Simulation summary

We ran RPBE//rev-vdW-DF2 on the net ALD reaction MoBr₄(g) + 4/3 NH₃(g) → Mo(s) + 4 HBr(g) + 2/3 N₂(g) (remark: this method missed its lab check, putting depositions too far uphill) and found that its reaction energy (electronic) is 2.12 eV, its ΔG_rxn (200 °C, each gas at 1 bar) is 0.33 eV, its ΔG_rxn (300 °C, each gas at 1 bar) is 0.05 eV and its ΔG_rxn (400 °C, each gas at 1 bar) is -0.22 eV.

We ran r2SCAN+rVV10//rev-vdW-DF2 on the reaction 5/2 Zn(C2H5)2(g) + RuF5(g) → Ru(s) + 5/2 ZnF2(g) + 5/2 C2H4(g) + 5/2 C2H6(g) (remark: this method missed its lab check, putting depositions too far uphill) and found that its reaction energy (electronic) is -4.60 eV, its ΔG_rxn (200 °C, each gas at 1 bar) is -7.04 eV, its ΔG_rxn (300 °C, each gas at 1 bar) is -7.52 eV and its ΔG_rxn (400 °C, each gas at 1 bar) is -7.99 eV.